DFT results

Formula  Case  Method  Remark  Result
isolated slab with 4 metal-atom layers built from bulk ferroelectric Pca21 HfO2 in the (011) orientation  polar axis [001], no adsorbates  r2SCAN+rVV10  not checked against measurements; it may have no barrier to the lower form; only metastable  mean bond length in cation layer 1 (counted from the polarization's positive face) 2.037 Å; mean bond length in cation layer 2 (counted from the polarization's positive face) 2.109 Å; mean bond length in cation layer 3 (counted from the polarization's positive face) 2.124 Å; mean bond length in cation layer 4 (counted from the polarization's positive face) 2.075 Å
a free-standing (111) film of 5 cation layers cut from non-polar orthorhombic (Pbcn) Hf0.5Zr0.5O2  indexed on a 4.9 × 5.7 × 5.2 Å cell, Hf and Zr in alternate planes, at +3% biaxial strain, bare  r2SCAN+rVV10  not checked against measurements; it may have no barrier to the lower form; only metastable  mean bond length in cation layer 1 (counted from the polarization's positive face) 2.060 Å; mean bond length in cation layer 2 (counted from the polarization's positive face) 2.104 Å; mean bond length in cation layer 3 (counted from the polarization's positive face) 2.104 Å; mean bond length in cation layer 4 (counted from the polarization's positive face) 2.103 Å; mean bond length in cation layer 5 (counted from the polarization's positive face) 2.056 Å
isolated slab with 6 metal-atom layers built from bulk ferroelectric Pca21 ZrO2 in the (001) orientation  polar axis [001], substitutions of 2 F for one O, 2 per side per 27 Å², surfaces named by the polarization before relaxation  r2SCAN+rVV10  not checked against measurements; the film left that phase as it relaxed, and what it became depends on the search  mean bond length in cation layer 1 (counted from the polarization's positive face) 2.096 Å; mean bond length in cation layer 2 (counted from the polarization's positive face) 2.130 Å; mean bond length in cation layer 3 (counted from the polarization's positive face) 2.127 Å; mean bond length in cation layer 4 (counted from the polarization's positive face) 2.127 Å; mean bond length in cation layer 5 (counted from the polarization's positive face) 2.130 Å; mean bond length in cation layer 6 (counted from the polarization's positive face) 2.096 Å